Crystal	Symmetry	System	Theory	Remark	Result	observed
SrPd2Ge2	I4/mmm	platinum-on-palladium substitution (PtPd), 1 in 10	PET-OMat-S (machine-learned potential)	-	substitution energy -0.18 eV	-
BaPbSO5	Cm	-	SevenNet-l3i5 (machine-learned potential)	-	formation energy -1.90 eV/atom	-
SrCaMo2O8	I-4	-	SevenNet-l3i5 (machine-learned potential)	-	elastic constant C44 25.36 GPa; highest zone-centre vibration of the computed cell 846.4 cm⁻¹; Poisson's ratio (Hill average) 0.314; longitudinal speed of sound in a polycrystal 4.909 km/s; transverse speed of sound in a polycrystal 2.558 km/s; elastic Debye temperature 349.9 K	-
Tl2GeCl3I3	R3m	-	PBE	-	lattice constant a 7.895 Å; lattice constant c 18.40 Å; density 4.856 g/cm³; mean distance to the nearest neighbour 2.714 Å; mean distance from Tl to its 12 nearest neighbours 3.887 Å	-
ordered ZnS0.6Se0.4(11-20)	R3m	7.6 Å film	HSE06	-	ionization energy 6.54 eV	-
monoclinic In2Ge2O7(110)	-	16.0 Å film	HSE06@PBE	-	calculated smallest direct gap 3.348 eV	bulk In2Ge2O7 (C2/m): band gap = 4.43 eV
ordered Sn0.5Si0.5O2	Pc	boron-on-silicon substitution (BSi), 1 in 4	LDA	-	lattice constant a 5.152 Å; lattice constant b 8.145 Å; lattice constant c 3.974 Å; mean distance from the doped site to its 4 nearest neighbours 1.470 Å; change in volume per atom -8.735 %	-
2H-AlN(10-10)	-	10.8 Å film	PBE+D3(BJ)	-	calculated smallest direct gap 2.747 eV	bulk AlN (wurtzite, P63mc): band gap = 6.23 eV (direct)
Y2Lu2SO5	C2	-	PBE	-	formation energy -3.20 eV/atom	-
ordered Hf0.5Zr0.5N(110)	P4/mmm	4.5 Å film	optB88-vdW	doubtful: it includes the strain energy of another functional's geometry	surface energy 1.75 J/m2	-
ordered GaP0.5As0.25Sb0.25(010)	Cm	4.0 Å film	PBEsol	-	calculated smallest direct gap 1.692 eV	-
SrAg4Sb2	R-3m	selenium-on-antimony substitution (SeSb), 1 in 8	r2SCAN	-	lattice constant a 4.724 Å; lattice constant c 25.39 Å; mean distance from the doped site to its 10 nearest neighbours 3.169 Å; change in volume per atom -0.879 %	-